Simulation summary

## InGa2N3 (space group Cmc21), Al substituting for In, 1 in 4
GGA-PBEsol results
cell parameter a: 3.255 Å
b lattice parameter: 16.99 Å
c: 5.305 Å
doped-site bond distance d_avg, averaged over the 4 nearest neighbours: 1.933 Å
change in cell volume per atom: -3.055 %

## NbHfS4 (space group P-3m1, no. 164)
PBE+D3(BJ) results
cell parameter a: 3.469 Å
c: 11.46 Å

## GeSi5 (space group C2/m, no. 12), substitutional Bi impurity at the Ge site (BiGe), on 1 of 6 sublattice sites
GGA-PBEsol results
cell parameter a: 6.736 Å
b lattice parameter: 11.65 Å
c: 6.379 Å
doped-site bond distance d_avg, averaged over the 4 nearest neighbours: 2.654 Å
change in cell volume per atom: 1.625 %

## ordered InTe0.5Se0.5 (space group R3m, no. 160)
r2SCAN+D3(BJ) results
cell parameter a: 4.171 Å
c: 26.10 Å

## SbPO5 (space group C2/c, no. 15), substitutional N impurity at the O site (NO) (site 3 of 3), on 1 of 20 sublattice sites
DFT-LDA results
cell parameter a: 6.732 Å
b lattice parameter: 8.071 Å
c: 7.035 Å
⟨d_NN⟩ at the dopant site: 1.623 Å
change in cell volume per atom: 0.693 %

## SrNi2As2 (space group Fmmm)
GGA-PBE results
cell parameter a: 5.879 Å
b lattice parameter: 5.891 Å
c: 10.58 Å
mass density: 6.435 g cm⁻³
mean NN distance: 2.562 Å
mean nearest-neighbour (NN) distance of nickel for a coordination number of 4: 2.379 Å

## ruthenium aluminide (space group P4/mmm, no. 123), substitutional Ge impurity at the Al site (GeAl), -2.4% biaxial strain in the (001) plane, 1/16 doping
GGA-PBEsol results
cell parameter a: 2.905 Å
c: 3.048 Å
doped-site bond distance d_avg, averaged over the 8 nearest neighbours: 2.532 Å
change in cell volume per atom: -0.050 %

## titanium monosilicide (space group Cmmm, no. 65), substitutional Ni impurity at the Si site (NiSi), on 1 of 16 sublattice sites
r²SCAN results
cell parameter a: 3.738 Å
b lattice parameter: 3.987 Å
c: 3.829 Å
doped-site bond distance d_avg, averaged over the 12 nearest neighbours: 2.695 Å
change in cell volume per atom: -1.116 %

## NiPtO4 (space group P2/m)
rev-vdW-DF2 results
cell parameter a: 4.219 Å
b lattice parameter: 2.992 Å
c: 5.169 Å
mass density: 8.085 g cm⁻³
mean NN distance: 1.926 Å
cell angle beta (conventional cell): 90.36 degrees

## α-platinum(IV) oxide (space group P-3m1, no. 164), substitutional Cl impurity at the O site (ClO), on 1 of 18 sublattice sites
PBE+D3(BJ) results
cell parameter a: 3.167 Å
c: 4.358 Å
doped-site bond distance d_avg, averaged over the 3 nearest neighbours: 2.359 Å
change in cell volume per atom: 6.456 %

## BiSbTe3, two-dimensional crystal
GGA-PBE results
cell parameter a: 4.359 Å
b lattice parameter: 7.566 Å
mean NN distance: 3.041 Å
thickness excluding van der Waals radii: 7.500 Å
mean nearest-neighbour (NN) distance of tellurium for a coordination number of 3: 3.105 Å

## ordered Sr0.6Ca0.4O (space group C2/m, no. 12)
DFT-LDA results
cell parameter a: 11.55 Å
b lattice parameter: 3.485 Å
c: 8.564 Å

## Al3B5N8 (space group Cm)
r²SCAN results
cell parameter a: 9.677 Å
b lattice parameter: 5.512 Å
c: 4.827 Å
mass density: 3.401 g cm⁻³
mean NN distance: 1.639 Å
cell angle beta (conventional cell): 110.5 degrees

## AlMo4CP2 (space group P-3m1, no. 164)
GGA-PBE results
cell parameter a: 3.116 Å
c: 13.44 Å

## Ti2CN (space group R-3m, no. 166)
GGA-PBEsol results
cell parameter a: 3.002 Å
c: 14.74 Å

## MnCd4Te5 (space group I-4, no. 82)
GGA-PBEsol results
cell parameter a: 10.17 Å
c: 6.434 Å

## GaInO3 (space group R3), Zn substituting for In (3-fold site), 12.5% Zn
GGA-PBEsol results
cell parameter a: 5.325 Å
c: 13.94 Å
doped-site bond distance d_avg, averaged over the 3 nearest neighbours: 1.914 Å
change in cell volume per atom: -1.426 %

## Al3P2As (space group C222, no. 21), substitutional Se impurity at the P site (SeP) (site 2 of 3), dopant: Se, 12.5%
GGA-PBEsol results
cell parameter a: 5.546 Å
b lattice parameter: 16.53 Å
c: 5.603 Å
doped-site bond distance d_avg, averaged over the 4 nearest neighbours: 2.528 Å
change in cell volume per atom: 0.491 %

## corundum (aluminium oxide)
r²SCAN results
cell parameter a: 4.756 Å
c: 12.99 Å
expt.: a = 4.758, c = 12.991 Å (sapphire, 298 K)

## iron sesquioxide (space group R-3c, no. 167)
GGA-PBEsol results
cell parameter a: 4.712 Å
c: 13.21 Å
mass density: 6.265 g cm⁻³
mean NN distance: 1.871 Å
minimum interatomic distance: 1.871 Å
expt.: Fe2O3 (hematite, R-3c): density = 5.12 g/cm³

## palladium silicide (space group P-62m, no. 189), substitutional Bi impurity at the Si site (BiSi) (site 2 of 2), dopant: Bi, 11.1%
GGA-PBEsol results
cell parameter a: 6.617 Å
c: 3.435 Å
doped-site bond distance d_avg, averaged over the 9 nearest neighbours: 2.656 Å
change in cell volume per atom: 4.221 %

## Mg2CdZn3S6 (space group P3m1)
GGA-PBE results
cell parameter a: 3.961 Å
c: 19.51 Å

## Ti2WNbO8 (space group Cmmm, no. 65)
GGA-PBEsol results
cell parameter a: 6.619 Å
b lattice parameter: 6.809 Å
c: 5.798 Å

## In2GaAlSe6 (space group R3)
GGA-PBE results
cell parameter a: 6.743 Å
c: 18.32 Å
mass density: 5.525 g cm⁻³
mean NN distance: 2.610 Å
mean nearest-neighbour (NN) distance of selenium for a coordination number of 4: 2.709 Å